Computed values

gaseous V(NEtMe)4 (name: tetrakis(ethylmethylamido)vanadium) was studied in ωB97M-V//ωB97X-D3(BJ), where its V(3d) character of the hole left by vertical ionisation equals 92 %, its C(2p) character of the hole left by vertical ionisation equals 4 % and its root-mean-square orbital radius r_rms of the electron removed by vertical ionization equals 1.1 Å.

gaseous VO(OMe)2 (name: dimethoxooxovanadium) was studied in ωB97M-V//ωB97X-D3(BJ), where its V(3d) character of the hole left by vertical ionisation equals 73 %, its V(4s) character of the hole left by vertical ionisation equals 13 %, its O(2p) character of the hole left by vertical ionisation equals 11 % and its root-mean-square orbital radius r_rms of the electron removed by vertical ionization equals 1.2 Å.

Within ωB97M-V//ωB97X-D3(BJ), gaseous VCl (name: vanadium monochloride) (remark: not a one-electron transition, so may not be a spectrum's first strong band) is found to have a V(3d) character of the hole left by vertical ionisation of 86 %, a Cl(3p) character of the hole left by vertical ionisation of 11 % and a root-mean-square orbital radius r_rms of the electron removed by vertical ionization of 1.2 Å.